Simulation summary

| Compound | Symmetry | Functional | E_form [eV per atom] | observed |
|---|---|---|---|---|
| Al2SiTe | I-42d | HSEsol | -0.2 | - |
| Zr6CI12 | R-3 | DFT (r2SCAN) | -1.1 | - |
| ScNi2In2 | P-3m1 | DFT (r2SCAN) | -0.4 | - |
| SrPr3Ir2Ge6 | P6/mmm | DFT (r2SCAN) | -0.8 | - |
| ZrTiInN | P63mc | DFT (r2SCAN) | -1.2 | - |
| Sc2HfO5 | Pnma | DFT (r2SCAN) | -3.7 | - |
| anti-PbCl2-type Rb2S | - | vdW-DF-cx | -1.1 | Rb2S (Fm-3m): formation enthalpy -88 kcal/mol |
| SrGa2O4 | P21/c | r2SCANh | -2.5 | - |
| AgZn2InS4 | I-4 | DFT (r2SCAN) | -0.8 | - |
| NiPdGe | P-62m | DFT (r2SCAN) | -0.4 | - |
| YCuSn2 | P4/nmm | DFT (r2SCAN) | -0.5 | - |
| La5GeTe4 | I4/m | r2SCAN+rVV10 | -1.7 | - |
| LuMoO4 | P2/c | hybrid DFT (HSE06) | -2.7 | - |
| KSnSb | P63mc | HSE06+D3 | -0.4 | - |
| Zr3V4Fe2 | P-1 | DFT (r2SCAN) | -0.1 | - |
| V5Te8 | C2/m | DFT (r2SCAN) | -0.6 | - |